Simulation summary

Calculations on the surface reaction TiBr4* + AlH3* → AlH3Br* + TiBr3* on the Al-terminated γ-TiAl(110) surface with RPBE//rev-vdW-DF2 (remark: a lower path, on which other bonds change too, may exist) yield an E_TS − E_IS, with the reactants adsorbed separately as the initial state of 0.92 eV. Calculations on Al(C2H5)3* + RuF5* → Al(C2H5)3F* + RuF4* on RuAl(100) (Al termination) with rev-vdW-DF2 (remark: this method missed its lab check; a lower minimum lies just before the saddle; only an estimate, as no saddle converged; further bonds break past the saddle) yield an E_TS − E_IS, with the reactants adsorbed separately as the initial state of 0.23 eV. With RPBE//rev-vdW-DF2, we obtain for RhCl(CO)2* + H* → Rh(CO)2* + HCl* on Rh(111) predosed to 6.0 H per nm² (periodic surface cell of 1.01 square nanometres) (remark: only an estimate, as no saddle converged) an E_TS − E_IS, with the reactants adsorbed separately as the initial state of 1.05 eV. Calculations on the reaction CH2CCC* + O* → CHCCC* + OH* on the Ru(0001) surface with rev-vdW-DF2 (remark: this method missed its lab check) yield an E_TS − E_IS, with the reactants adsorbed separately as the initial state of 1.73 eV. With RPBE//rev-vdW-DF2, we obtain for the elementary step TaF2(ads) + H(ads) → TaF(ads) + HF(ads) on the Si-terminated (10-12) surface of TaSi2 (remark: the saddle is only one stage's, and another may be higher; DFT didn't follow the whole path) an E_TS − E_IS, with the reactants adsorbed separately as the initial state of 1.48 eV. Calculations on the Mo(110) surface reaction step Al(CH3)3(s) + MoOF4(s) → Al(CH3)3F(s) + MoOF3(s), with (s) denoting an adsorbed surface species with RPBE//rev-vdW-DF2 (remark: the barrier may be too low, as DFT didn't follow the whole path) yield an E_TS − E_IS, with the reactants adsorbed separately as the initial state of 0.44 eV. With RPBE//rev-vdW-DF2, we obtain for the step AlBr(ad) + H(ad) → Al(ad) + HBr(ad) on the Al termination of Al3Ti(110) (remark: only an estimate, as no saddle converged) an E_TS − E_IS, with the reactants adsorbed separately as the initial state of 1.77 eV. With rev-vdW-DF2, we obtain for the reaction RhCl2* + H* → RhCl* + HCl* on Al/Rh-terminated RhAl(110) (remark: this method missed its lab check; only an estimate, as no saddle converged; the top lies below the separated reactants or products) an E_TS − E_IS, with the reactants adsorbed separately as the initial state of 1.72 eV. Calculations on the reaction Ir(acac)2* + H* → Ir(acac)* + Hacac* on Ir(111) (Hacac: acetylacetone (enol), acac: acetylacetonate) with RPBE//rev-vdW-DF2 (remark: the saddle is only one stage's, and another may be higher; the barrier may be too low, as DFT didn't follow the whole path; DFT didn't follow the whole path) yield an E_TS − E_IS, with the reactants adsorbed separately as the initial state of 0.92 eV. Calculations on Si2H6_ad + Cl_ad → SiH3SiH2_ad + HCl_ad on TiSi(210) (Si-terminated, b < c < a) with optB88-vdW//rev-vdW-DF2 (remark: the same calculation in rev-vdW-DF2 missed its lab check; an adsorbate has partly split; the barrier may be too low, as DFT didn't follow the whole path; the barrier may be far too high, as the path may not begin at the reactant's lowest pose) yield an E_TS − E_IS, with the reactants adsorbed separately as the initial state of 2.10 eV. Calculations on the reaction Ti(N(CH3)2)2N* + H* → Ti(N(CH3)2)N* + HN(CH3)2* on N/Ti-terminated TiN(100) with RPBE//rev-vdW-DF2 (remark: the saddle is only one stage's, and another may be higher; DFT didn't follow the whole path) yield an E_TS − E_IS, with the reactants adsorbed separately as the initial state of 1.17 eV. With r2SCAN+rVV10//rev-vdW-DF2, we obtain for the *Al(N(CH3)2)3 + *IrF6 → *Al(N(CH3)2)3F + *IrF5 step over the Al–Ir-terminated IrAl (110) facet (remark: the same calculation in rev-vdW-DF2 missed its lab check; the surface itself rearranges; only an estimate, as no saddle converged; the top lies below the separated reactants or products) an E_TS − E_IS, with the reactants adsorbed separately as the initial state of -0.19 eV. Calculations on the reaction IrF6* + SiCl3* → IrF5* + SiCl3F* on Si-terminated IrSi(011) (axes b < a < c) with r2SCAN+rVV10//rev-vdW-DF2 (remark: the same calculation in rev-vdW-DF2 missed its lab check; only an estimate, as no saddle converged; further bonds break past the saddle) yield an E_TS − E_IS, with the reactants adsorbed separately as the initial state of 0.22 eV. With optB88-vdW//rev-vdW-DF2, we obtain for the reaction WCl6* + Si* → WCl5* + SiCl* on Si-terminated tetragonal WSi2(112) (remark: the same calculation in rev-vdW-DF2 missed its lab check) an E_TS − E_IS, with the reactants adsorbed separately as the initial state of 0.70 eV. With rev-vdW-DF2, we obtain for the reaction of adsorbed Cp with adsorbed atomic O to form adsorbed cyclo[CCHCHCHCH] and adsorbed OH on Co(0001) (remark: this method missed its lab check) an E_TS − E_IS, with the reactants adsorbed separately as the initial state of 1.40 eV. Calculations on the reaction CH3CHCH2* + O* → CH2CHCH2* + OH* on the Cu(111) surface with RPBE//rev-vdW-DF2 (remark: a lower minimum lies just before the saddle) yield an E_TS − E_IS, with the reactants adsorbed separately as the initial state of 0.43 eV. With r2SCAN+rVV10//rev-vdW-DF2, we obtain for AlCl3* + NiCl2* → AlCl4* + NiCl* on NiAl(110) (Al/Ni termination) (remark: the same calculation in rev-vdW-DF2 missed its lab check; only an estimate, as no saddle converged; further bonds break past the saddle; the top lies below the separated reactants or products) an E_TS − E_IS, with the reactants adsorbed separately as the initial state of 0.22 eV. Calculations on TaBr5* + AlH3* → AlH3Br* + TaBr4* on Al3Ta(110) (Al termination) with rev-vdW-DF2 (remark: this method missed its lab check) yield an E_TS − E_IS, with the reactants adsorbed separately as the initial state of 0.84 eV. With RPBE//rev-vdW-DF2, we obtain for the elementary step Ti(CH3)2* + H* → Ti(CH3)* + CH4* on C49-phase TiSi2(021) with Si termination (axis order a < c < b) (remark: a bond is so stretched that an adsorbate may be little more than its pieces; the barrier may be far too high, as the path may not begin at the reactant's lowest pose; the path may not begin at the reactant's pose) an E_TS − E_IS, with the reactants adsorbed separately as the initial state of 1.09 eV. With rev-vdW-DF2, we obtain for the W(110) surface reaction step Zn(C2H5)2F(s) + WF5(s) → W(C2H5)F5(s) + Zn(C2H5)F(s), with (s) denoting an adsorbed surface species (remark: this method missed its lab check; an adsorbate has partly split; a reactant or product has no intact minimum; further bonds break past the saddle) an E_TS − E_IS, with the reactants adsorbed separately as the initial state of 1.06 eV. Calculations on the elementary step Al(CH3)2Cl* + CuCl* → Al(CH3)2Cl2* + Cu* on Al-terminated θ-CuAl2(001) with optB88-vdW//rev-vdW-DF2 (remark: the same calculation in rev-vdW-DF2 missed its lab check; further bonds break past the saddle) yield an E_TS − E_IS, with the reactants adsorbed separately as the initial state of 0.58 eV. With r2SCAN+rVV10//rev-vdW-DF2, we obtain for the reaction Co(EtCp)2* + H* → Co(EtCp)* + EtCpH* on Si-terminated CoSi2(111) (EtCpH: 1-ethylcyclopentadiene) (remark: the same calculation in rev-vdW-DF2 missed its lab check; the path may rise further; only an estimate, as no saddle converged) an E_TS − E_IS, with the reactants adsorbed separately as the initial state of 2.16 eV. With optB88-vdW//rev-vdW-DF2, we obtain for the elementary step *H2O + *O → 2 *OH on the Si-terminated (111) surface of NiSi2 (remark: the same calculation in rev-vdW-DF2 missed its lab check) an E_TS − E_IS, with the reactants adsorbed separately as the initial state of 0.01 eV. Calculations on the reaction HI* + O* → OH* + I* on Si-terminated hexagonal MoSi2(10-11) with rev-vdW-DF2 (remark: this method missed its lab check) yield an E_TS − E_IS, with the reactants adsorbed separately as the initial state of 0.10 eV.